Butanoic acid adsorbed on amorphous Si$_3$N$_4$ with surface densities of 4.3 NH$_2$ and 4.3 NH per nm² (1.16 nm² surface unit cell, gas-phase pressure of 10 Pa) was studied in transition-state theory on ωB97M-V//r2SCAN+rVV10 (remark: not checked against measurements; one patch of a glass that a learned potential made; the slab has a lower form), where its log10 of the equilibrium fractional coverage by the intact molecule at 250 °C, ignoring reactions equals -4.1.

A C atom (in a molecule with no bond to the surface; bonded to 3 H and C; one of 2 alike) of intact adsorbed iPrOH on non-crystalline SiO$_2$ carrying 4.1 OH per nm² of surface (adsorbed at an areal density of 0.69/nm²) was studied in r2SCAN on r2SCAN+rVV10 geometries (remark: one small patch, and a learned potential made the glass; the surface is metastable, as it has a lower form), where its Q$_{Bader}$ of C (ground state) equals 0.00 e, its C Bader charge (core-hole state, incl. hole charge) equals -1.12 e and its ΔN$_{Bader}$ of the adsorbate (core-hole state minus ground state, overestimates charge transfer) equals 0.06.

Within LDA, wurtzite Ga0.75Sc0.25N with Gd on 16.7% of the cation sites (stress-free, one quasi-random Ga28Sc12Gd8N48 cell) (remark: not checked against measurements) is found to have a lattice constant a of 3.365 Å and a unit-cell dimension along the c axis of 5.166 Å.

(cyclopentadienyl)tris(dimethylamido)hafnium adsorbed on a full inhibitor layer of ethanethiol (bound by EtSH → C2H5S* + ½ H2; 6.1 per nm²), less one molecule per cell, on bare Cu(111) (1.48 nm² cell) was studied in rev-vdW-DF2//r2SCAN+rVV10 (remark: not checked against measurements), where its adsorption energy for molecular (undissociated) adsorption, negative if favourable equals -0.58 eV.

Within PBE0-D3(BJ)//ωB97X-D3(BJ), the gas-phase dissociative ionization e⁻ + InEt → In⁺ + C2H5 + 2 e⁻ (remark: not checked against measurements) is found to have a 0 K thermochemical limit for the reaction of 7.67 eV.

MoO2Br adsorbed on Si-terminated tetragonal MoSi2(112) precovered with 12.1 O per nm² (1.24 nm² cell) was studied in rev-vdW-DF2 (remark: this method missed its lab check on clean surfaces; the surface itself rearranges; the layer has a lower arrangement that the search missed; may include a further rebuilding of the surface), where its adsorption energy (negative values indicate binding) equals -2.55 eV and its change in E$_{ads}$ with respect to the pristine surface (positive = less strongly bound) equals 2.35 eV.

Ru hopping between interstitial positions in V$_2$N (space group #162) was studied in r²SCAN, where its ruthenium Bader net charge in the minimum-energy state equals -1.47 e, its magnetic moment of Ru in the lowest-energy state equals 0.0 Bohr magnetons, its ground-state relaxation volume equals 18.4 Å³ and its shortest Ru-V distance in the lowest-energy state equals 2.13 Å.

Within ωB97X-D3(BJ), the transition state of the gas-phase oxidative addition IrCp(CO) + CH3OH → IrH(CH3O)Cp(CO) (singlet path) is found to have a d(O–H) of the breaking bond of 1.32 Å, a breaking-bond O-H MBO of 0.37, a distance between the Ir and O atoms of the bond being made of 2.11 Å, an Ir–O Mayer bond order (forming bond) of 0.45, a distance between the Ir and H atoms of the bond being made of 1.66 Å and an Ir–H Mayer bond order (forming bond) of 0.58.

The inversion boundary (IDB* model) with (10-10) boundary plane in InN (space group #186) (2% biaxial compressive strain in the plane, periodic repeat of 32 Å) was studied in HSE06 on r2SCAN geometries (remark: not checked against measurements; a shift away from the gap comes only from the repetition), where its calculated bandgap narrowing equals -0.005 eV, its VBM shift relative to the perfect crystal equals 0.005 eV and its ΔE$_c$ relative to the perfect crystal (positive = higher in energy) equals 0.011 eV.

Within r2SCAN on HSE06 geometries, Cu on Ti's site in tetragonal SrTiO3 (space group I4/mcm) (charge -2, spin 1/2, about C1 symmetry, nucleus: O with 1 Ti at 1.86 Å, 1 Cu at 1.98 Å and 4 Sr at 2.69 to 2.78 Å, 1.98 Å from the atom with the most spin, mean of 2 alike) (remark: some of the distortion may be the host's own) is found to have a ¹⁷O quadrupole coupling constant of -2.55 MHz and an atomic spin population (Voronoi partitioning) of 0.078 electrons.

An In atom (bonded to 6 O; 3.66 Å from the defect) at an O vacancy holding one H (charge +1; as H on metal; the missing O was bonded to 4 In; nearest metals In at 1.9 Å, In at 2.3 Å, In at 2.3 Å, In at 2.4 Å and In at 3.8 Å) in amorphous InGaZnO_x (In/Ga/Zn molar ratio 5/1/6) was studied in LAK on r2SCAN geometries (remark: such values missed their lab check, which had only other elements; a learned potential made the glass; the sign means little, as η is near 1), where its ¹¹⁵In C_Q equals 239 MHz.

Within PBEsol, the band of the scissor of BH2 bonded to Si (one mode per cell) at the reacting site after the step BH3(g) → BH2* + H* (at an adatom and the nearest rest atom (bare Si and bare Si)) on clean Si(111)-2×2 with adatoms (computational cell 1.5 nm² in area) (remark: not checked against measurements; the product may have lower forms; rough, from few k-points) is found to have an integrated IR absorption intensity per cell, summed over both in-plane polarisations of 45 km/mol.

Within r²SCAN, an O atom (bonded to 2 Ga and 1 Zn; 3.02 Å from the defect) at an O vacancy holding two H (charge 0; as two H on metals; the missing O was bonded to 2 Ga and 1 Zn; nearest metals Ga at 1.9 Å, Ga at 2.0 Å, Zn at 2.2 Å, Ga at 3.1 Å and Ga at 3.2 Å) in amorphous InGaZnO_x (In/Ga/Zn molar ratio 1/3/2) (remark: such values missed their lab check; a learned potential made the glass) is found to have a ¹⁷O QCC (C_Q) of 4.30 MHz and an EFG asymmetry parameter η of 0.47.

Within r²SCAN, F on O's site in amorphous In-Ga-Zn oxide (In:Ga:Zn = 1:3:6) (charge +1, as a fluoride ion, with F bonded to Ga at 1.91 Å, Zn at 2.14 Å, Zn at 2.39 Å) (remark: a learned potential made the glass) is found to have a largest harmonic vibrational wavenumber with only the defect atoms free to move of 395 cm⁻¹ and a net atomic charge of that F from Bader analysis of -0.80 e.

CrB-type HfAl (J ⟂ [10-1] within the (101) surface plane, single crystal, Fuchs-Sondheimer-type diffuse surfaces with p = 0) was studied in r2SCAN + a Boltzmann size-effect model (remark: not checked against measurements; its bulk resistivity comes from a calculation that missed its lab check), where its ρ(295 K) of a square wire, w = h = 5 nm equals 91.0 micro-ohm cm, its ρ(295 K) of a square wire, w = h = 10 nm equals 66.6 micro-ohm cm and its ρ(295 K) of a square wire, w = h = 20 nm equals 54.6 micro-ohm cm.

the reaction Ti(CH3CH(CH2)CH3)CpCl2* → TiCpCl2* + CH3CH(CH2)CH3* on Al-terminated Al3Ti(110) was studied in rev-vdW-DF2 (remark: this method puts whole depositions too far uphill), where its ΔE$_{rxn}$ (species adsorbed separately) equals -0.80 eV.